Ti2Ni3 (space group Cmcm, no. 63), uniaxially strained by +3% along [100] by r2SCAN meta-GGA => DOS within ~0.2 eV of EF 0.710 states/eV per atom, energy relative to the unstrained structure 6.842 meV atom⁻¹, stress along the uniaxial loading direction (positive for tension) 5.822 GPa
Ti5Pb3 (space group P63/mcm) by SevenNet-0 (machine-learned potential) (remark: without LO-TO splitting) => ω_max(Γ) 251 cm^-1